First-principles data

With ωB97X-D3(BJ), we obtain for the transition state of the gas-phase protolysis TiCl4 + HN(CH3)2 → Ti(N(CH3)2)Cl3 + HCl (singlet path) a r(H–Cl) for the bond being formed of 1.43 Å and a Mayer bond index for the forming H-Cl bond of 0.70.
Calculations on a PF<sub>3</sub> adlayer on the Si-terminated IrSi(011) surface (axes b < a < c) (slab area 1.57 × 10⁻¹⁴ cm² per cell) with r²SCAN+rVV10//rev-vdW-DF2 (remark: not checked against measurements; the surface itself rearranges; at best metastable in rev-vdW-DF2; a forced packing, past saturation) yield a ΔE<sub>ads</sub> per adsorbate (mean, 6.4 nm^-2, negative = exothermic) of -1.03 eV.
With r²SCAN, we obtain for wurtzite AlN alloyed with Mg and Hf at 16.7% and 16.7% of the cation sites, respectively ((0001) thin film under -1% biaxial strain, one quasirandom Al<sub>32</sub>Mg<sub>8</sub>Hf<sub>8</sub>N<sub>48</sub> supercell, monodomain state) (remark: not checked against measurements) a stiffness matrix element C11 of 323 GPa, a stiffness matrix element C12 of 145 GPa, a stiffness matrix element C13 of 120 GPa, a stiffness matrix element C33 of 260 GPa and a stiffness matrix element C44 of 94 GPa.
With rev-vdW-DF2//r²SCAN+rVV10, we obtain for the etch step Br2(g) → Br (on 1 O) + Br (on 1 Ti) (Br2 breaking its Br-Br bond) on uncovered (110) surface of TiO<sub>2</sub> in the rutile structure (periodic surface cell, 1.15 nm² in area) (remark: not checked against measurements; sensitive to the slab's thickness) a forward activation barrier starting from the adsorbed reactant of 0.89 eV, a transition-state energy vs. reactants at infinite separation of 0.33 eV, a reverse barrier of 0.56 eV and an overall barrier (largest rise from any state to a later one) of 0.89 eV.